Calculated properties

r2SCAN+rVV10 run on hexagonal YCl3 (P6_3/mcm, no. 193) finished: ρ = 2.69 g cm⁻³, cohesive energy per atom = 4.66 eV per atom [experimental value: YCl3 (C2/m): cohesive energy = 4.64 eV per atom (heats of formation); YCl3 (monoclinic, C2/m): density = 2.61 g/cm³ (298 K, X-ray density)]
DFT (r2SCAN) run on orthorhombic MoO2 (Pbcn, no. 60) finished: width of the energy window where the principal components of Re ε differ in sign = 0.20 eV, chroma in the L*a*b* color space = 5, L* = 63, a* value = -3, b* value = -4, minimum plasma energy over polarizations = 1.52 eV
GW (G₀W₀@r2SCAN) run on hexagonal SrCaAs2 (P-62m, no. 189) finished: calculated energy gap = 1.04 eV
DFT (r2SCAN) run on trigonal CaMgMo2O8 (P-3m1, no. 164) finished: ρ = 3.58 g cm⁻³, decomposition energy ΔEd (compound minus competing phases) = 68 meV atom⁻¹, cohesive energy per atom = 5.70 eV per atom
r2SCAN+rVV10 run on monoclinic In2Te2S (Cc, no. 9) finished: atomic volume = 33.0 A^3/atom
DFT (r2SCAN) run on Y5Ru3 (P63/mcm) finished: ρ = 6.70 g cm⁻³, decomposition energy ΔEd (compound minus competing phases) = 36 meV atom⁻¹, cohesive energy per atom = 5.23 eV per atom, DOS(EF) = 0.66 per eV per atom
r2SCAN+rVV10 run on monoclinic Rb2GeIBr3 (Cm, no. 8) finished: lowest optical phonon frequency at Γ = 33 cm^-1, highest phonon frequency at Γ with the non-analytical term correction = 180 cm^-1, mean wavenumber of the polar vibrational modes = 59 cm^-1
r2SCAN, of the electrons alone, at long wavelengths run on tetragonal Ca3SnSe4 (P4/mmm, no. 123) finished: birefringence Δn = 1.051, refr. index = 3.300
DFT (r2SCAN) run on tetragonal LaAu2Si2 (I4/mmm, no. 139) finished: ρ = 9.69 g cm⁻³, decomposition energy ΔEd (compound minus competing phases) = 114 meV atom⁻¹, DOS(EF) = 0.39 per eV per atom
r2SCAN, at 0 K, by one route run on tetragonal zircon BiVO4 finished: Ps = 0.0 μC cm⁻²
DFT-PBEsol run on hexagonal YPd3H (P6_3/mmc, no. 194) finished: intrinsic resistivity at 300 K = 11.0 uOhm cm
r2SCAN, of the electrons alone, at long wavelengths run on orthorhombic Cs2NiP2 (Cmcm, no. 63) finished: birefringence Δn = 0.773, refr. index = 2.681
r2SCAN, of the electrons alone, at long wavelengths run on Ba2CaWO6 (I4/m) finished: refr. index = 2.043, birefringence Δn = 0.009
DFT (r2SCAN) run on cubic LiSn3 (Pm-3m, no. 221) finished: logarithmic moment ω_log of the Eliashberg spectral function at the r2SCAN level = 7.2 meV, r2SCAN London penetration depth λL in the clean limit = 35 nm, intrinsic coherence length ξ0 from r²SCAN = 65 nm, Fermi-surface variation of the superconducting energy gap Δ calculated with r2SCAN = 29 %, r2SCAN product λ⟨ω²⟩ of EPC constant and mean square phonon frequency = 124 meV²
hybrid DFT (HSE06) run on CsHgCl3 (I4/mmm) finished: calculated direct gap Eg^dir = 1.43 eV
a model fitted to full electron-phonon transport (PBEsol, on bands fitted to HSE06's) run on hexagonal GaSe (P-6m2, no. 187), carriers: electrons finished: maximum n-type power factor (direction-averaged, from a model fitted to full matrix elements) = 7.3 μW/(cm K²)
isotropic Eliashberg theory in PBEsol run on orthorhombic Sr2GaGe (Amm2, no. 38) finished: isotropic Migdal–Eliashberg critical temperature = 0.0 K
r2SCAN+rVV10, for the best-conducting or the mean polarisation run on orthorhombic Cu4HgTe4 (Immm, no. 71) finished: lowest plasmon energy (best-conducting or mean polarization) = 15.63 eV
DFT (r2SCAN) run on monoclinic AgHg2AsBr2 (P2_1, no. 4) finished: atomic volume = 30.2 A^3/atom
vdW-DF-cx run on trigonal LiNbTeO6 (P312, no. 149) finished: ρ = 4.81 g cm⁻³, decomposition energy ΔEd (compound minus competing phases) = 59 meV atom⁻¹
DFT (r2SCAN) run on cubic Tl2SnF6 (Fm-3m, no. 225) finished: net magnetic moment μ = 0.00 Bohr magnetons per atom
hybrid DFT (HSE06) run on Mg2CdAs2 (P3m1) finished: net magnetic moment μ = 0.00 Bohr magnetons per atom
DFT (r2SCAN) run on tetragonal ZrNi2Si2 (I4/mmm, no. 139) finished: ρ = 6.48 g cm⁻³, decomposition energy ΔEd (compound minus competing phases) = -48 meV atom⁻¹, cohesive energy per atom = 5.71 eV per atom, DOS(EF) = 0.51 per eV per atom
hybrid DFT (HSE06) run on orthorhombic ZrO(CO3) (Amm2, no. 38) finished: calculated direct gap Eg^dir = 4.87 eV